Task: estimate the DFT (r2SCAN) result for Bi2Ir2O7 in Fd-3m (-1.5% biaxial strain in the (111) plane).
Answer: reflectance at 589 nm 10.13 %, refractive index at 589 nm 1.802, extinction coefficient at 589 nm 0.412, refractive index at 193 nm 1.937 and extinction coefficient at 193 nm 1.967

Q: What does DFT (r2SCAN) give for ZrNi5Ag2 in I4/mmm?
A: The reflectance at 589 nm is 62.17 %, the refractive index at 589 nm is 2.731, the extinction coefficient at 589 nm is 3.867, the refractive index at 193 nm is 1.118 and the extinction coefficient at 193 nm is 1.858.

Task: estimate the TASK result for Ca3Ga2O6 in I4/mmm.
Answer: reflectance at 589 nm 8.178 %, refractive index at 589 nm 1.801, extinction coefficient at 589 nm 0.000, refractive index at 193 nm 2.062 and extinction coefficient at 193 nm 0.187

Task: estimate the DFT (r2SCAN) result for In5GaN3Sb3 in Pmm2.
Answer: reflectance at 589 nm 26.51 %, refractive index at 589 nm 2.709, extinction coefficient at 589 nm 0.994, refractive index at 193 nm 1.126 and extinction coefficient at 193 nm 1.900

Q: What does DFT (r2SCAN) give for V2Ni7 in C2/m (on the lattice of Ta2Ni7)?
A: The reflectance at 589 nm is 69.51 %, the refractive index at 589 nm is 3.067, the extinction coefficient at 589 nm is 4.867, the refractive index at 193 nm is 1.147 and the extinction coefficient at 193 nm is 2.148.

Q: What does AM05 give for Cr4Mo3 in C2/m?
A: The reflectance at 589 nm is 66.96 %, the refractive index at 589 nm is 3.966, the extinction coefficient at 589 nm is 4.833, the refractive index at 193 nm is 0.786 and the extinction coefficient at 193 nm is 2.859.

Task: estimate the DFT-PBEsol result for Ir3Al in I4/mcm (at 5 GPa).
Answer: reflectance at 589 nm 57.28 %, refractive index at 589 nm 3.931, extinction coefficient at 589 nm 3.534, refractive index at 193 nm 1.720 and extinction coefficient at 193 nm 1.932

Q: What does DFT (r2SCAN) give for AgAuGa8 in C222?
A: The reflectance at 589 nm is 79.46 %, the refractive index at 589 nm is 2.336, the extinction coefficient at 589 nm is 5.862, the refractive index at 193 nm is 0.554 and the extinction coefficient at 193 nm is 1.894.

Q: What does DFT-PBEsol give for SrCa2WN4 in Pmn21 (remark: doubtful: the pseudopotential, basis or grid may have caused an error)?
A: The reflectance at 589 nm is 18.92 %, the refractive index at 589 nm is 2.540, the refractive index at 193 nm is 2.130 and the extinction coefficient at 193 nm is 1.589.

Q: What does DFT-PBEsol give for Pb3Au2Zn2P4 in P-3m1 (+1.2% shear strain between [11-20] and [0001])?
A: The reflectance at 589 nm is 56.22 %, the refractive index at 589 nm is 4.322, the extinction coefficient at 589 nm is 3.341, the refractive index at 193 nm is 1.028 and the extinction coefficient at 193 nm is 2.080.

Q: What does DFT (r2SCAN) give for Au (-0.75% biaxial strain in the (111) plane) (remark: doubtful: two programs disagree under PBEsol)?
A: The reflectance at 589 nm is 73.41 %, the refractive index at 589 nm is 0.660, the extinction coefficient at 589 nm is 2.679 and the refractive index at 193 nm is 1.693.
Experimentally, unstrained Au (Fm-3m) has a refractive index of 0.18 (at 590 nm, electropolished).

Task: estimate the MGGAC result for PtNi3SiGe in P-6m2.
Answer: reflectance at 589 nm 46.99 %, refractive index at 589 nm 2.726, extinction coefficient at 589 nm 2.586, refractive index at 193 nm 1.994 and extinction coefficient at 193 nm 1.928

Task: estimate the DFT (r2SCAN) result for Al4GaN4As in I-4m2.
Answer: reflectance at 589 nm 7.126 %, refractive index at 589 nm 1.678, extinction coefficient at 589 nm 0.234, refractive index at 193 nm 2.629 and extinction coefficient at 193 nm 1.758

Task: estimate the DFT (LDA) result for Ti2WMoS8 in Pmm2.
Answer: reflectance at 589 nm 33.34 %, refractive index at 589 nm 3.627, refractive index at 193 nm 1.494 and extinction coefficient at 193 nm 1.897

Q: What does DFT (r2SCAN) give for Ti3Fe4Ga in P4/mmm (+1.5% biaxial strain in the (001) plane)?
A: The reflectance at 589 nm is 56.33 %, the refractive index at 589 nm is 5.146, the extinction coefficient at 589 nm is 3.060, the refractive index at 193 nm is 1.035 and the extinction coefficient at 193 nm is 2.316.

Q: What does OFR2 give for Si-V (started as P6/mmm)?
A: The reflectance at 589 nm is 63.94 %, the refractive index at 589 nm is 4.401, the extinction coefficient at 589 nm is 4.433, the refractive index at 193 nm is 0.467 and the extinction coefficient at 193 nm is 2.794.
As measured, Si (diamond, Fd-3m) has a refractive index of 3.44 (at 2500 nm).

Q: What does DFT-PBEsol give for Ag3CuBr8 in R-3m (at 4 GPa)?
A: The reflectance at 589 nm is 28.70 %, the refractive index at 589 nm is 1.323, the extinction coefficient at 589 nm is 1.423, the refractive index at 193 nm is 2.441 and the extinction coefficient at 193 nm is 1.126.

Task: estimate the DFT (r2SCAN) result for AgCu2GaS4 in Pmn21 (-2% uniaxial strain along [001]).
Answer: reflectance at 589 nm 3.750 %, refractive index at 589 nm 1.268, extinction coefficient at 589 nm 0.355, refractive index at 193 nm 2.256 and extinction coefficient at 193 nm 1.361

Q: What does DFT (r2SCAN) give for Cu2HgSnS2Se2 in P1?
A: The reflectance at 589 nm is 29.67 %, the refractive index at 589 nm is 2.984, the extinction coefficient at 589 nm is 1.049, the refractive index at 193 nm is 2.071 and the extinction coefficient at 193 nm is 1.620.

Q: What does SCAN give for Fe2Si in P-62m?
A: The reflectance at 589 nm is 58.34 %, the refractive index at 589 nm is 3.053, the extinction coefficient at 589 nm is 3.590, the refractive index at 193 nm is 2.027 and the extinction coefficient at 193 nm is 2.199.

Q: What does DFT-PBEsol give for In2GaP2As in Immm (at 20 GPa)?
A: The reflectance at 589 nm is 50.45 %, the refractive index at 589 nm is 5.029, the refractive index at 193 nm is 1.178 and the extinction coefficient at 193 nm is 2.570.

Task: estimate the DFT-PBEsol result for LaCu4In in Cmmm (on the lattice of LaPd4In).
Answer: reflectance at 589 nm 55.26 %, refractive index at 589 nm 1.899, extinction coefficient at 589 nm 2.928, refractive index at 193 nm 0.935 and extinction coefficient at 193 nm 1.820

Task: estimate the DFT-PBEsol result for YWAs3 in P21/m.
Answer: reflectance at 589 nm 38.76 %, refractive index at 589 nm 2.618, extinction coefficient at 589 nm 2.003, refractive index at 193 nm 1.526 and extinction coefficient at 193 nm 1.736

Q: What does SCAN give for CaHgGe in P63/mmc?
A: The reflectance at 589 nm is 58.88 %, the refractive index at 589 nm is 4.128, the extinction coefficient at 589 nm is 3.723, the refractive index at 193 nm is 1.088 and the extinction coefficient at 193 nm is 1.871.